TiNb2B4(114) surface [Immm] was studied in r2SCAN meta-GGA, where its work function equals 3.75 eV.
Within r2SCAN meta-GGA, CaAl4(110) surface [I4/mmm] is found to have a work function of 3.92 eV.
The (010) surface of BaGe [Cmcm] was studied in r2SCAN meta-GGA, where its work function equals 1.63 eV.
Th5Rh2(30-1) surface [C2/c] was studied in r2SCAN meta-GGA, where its work function equals 3.14 eV.
Ag8Cd3ZrGe4Te12Se4(010) surface [Cm] was studied in r2SCAN+rVV10, where its work function equals 5.08 eV.
Sc2Ti3Si4(120) surface [Pnma] was studied in r2SCAN meta-GGA, where its work function equals 3.96 eV.
Ni5Ge3(011) surface [C2/c] (no spin) was studied in r2SCAN meta-GGA, where its work function equals 4.84 eV.
Within r2SCAN meta-GGA, the (001) surface of Pt2Mo-type MoNi2 [Immm] (no spin) is found to have a work function of 5.16 eV.
Within r2SCAN meta-GGA, MnGa2(212) surface [P-1] is found to have a work function of 4.23 eV.
cubic Laves phase LaAl2(111) surface [Fd-3m] was studied in r2SCAN+rVV10, where its work function equals 2.76 eV.
Zr5NiSb3(0001) surface [P63/mcm] (no spin) was studied in DFT (PBEsol), where its work function equals 3.43 eV.
The (10-12) surface of Gd2HfN3 [P-3m1] was studied in r2SCAN meta-GGA, where its work function equals 1.70 eV.
Within r2SCAN meta-GGA, L12 Pt3Sn(221) surface is found to have a work function of 4.89 eV.
The (001) surface of BaNi2P2 [I4/mmm] (no spin) was studied in r2SCAN meta-GGA, where its work function equals 1.54 eV.
Within DFT (PBEsol), Ta4AlC3 MAX phase(10-10) surface is found to have a work function of 3.90 eV.
Within r2SCAN meta-GGA, AuCu3-type YPt3(111) surface is found to have a work function of 4.35 eV.
Within r2SCAN meta-GGA, Ti5CN4(10-17) surface [R-3m] is found to have a work function of 2.93 eV.
Within r2SCAN meta-GGA, the (131) surface of KCu2S3 [Cmcm] is found to have a work function of 4.68 eV.
Within r2SCAN+rVV10, Ta5W3(104) surface [P4/mmm] is found to have a work function of 4.98 eV.
PmIrSi2(111) surface [Cmcm] was studied in r2SCAN meta-GGA, where its work function equals 4.18 eV.
Within r2SCAN+rVV10, SrGaSn(10-12) surface [P63/mmc] is found to have a work function of 3.71 eV.
The (102) surface of ThNi2Si2 [I4/mmm] (no spin) was studied in r2SCAN meta-GGA, where its work function equals 4.22 eV.
Within r2SCAN meta-GGA, Nb4ZnSi(111) surface [P4/mcc] is found to have a work function of 3.95 eV.
Pt8Ge(100) surface [I4/mmm] was studied in r2SCAN meta-GGA, where its work function equals 5.28 eV.
Within r2SCAN meta-GGA, the (111) surface of Mg2ZrSn [P4/mmm] is found to have a work function of 4.09 eV.
SnTe2(01-11) surface [P-3m1] was studied in r2SCAN+rVV10, where its work function equals 5.21 eV.
Within r2SCAN+rVV10, Y4CI5(001) surface [C2/m] is found to have a work function of 3.97 eV.
SbTeSe4(001) surface [P2/m] was studied in r2SCAN+D4, where its work function equals 5.37 eV.
Pd6Ag3Ge(113) surface [P21/m] was studied in r2SCAN meta-GGA, where its work function equals 4.76 eV.
RbHf2Se6(013) surface [Immm] was studied in r2SCAN meta-GGA, where its work function equals 4.34 eV.
The (131) surface of Hf4PdCu [Cmmm] was studied in r2SCAN meta-GGA, where its work function equals 4.03 eV.
The (10-14) surface of CoCu [R-3m] was studied in r2SCAN meta-GGA, where its work function equals 4.55 eV.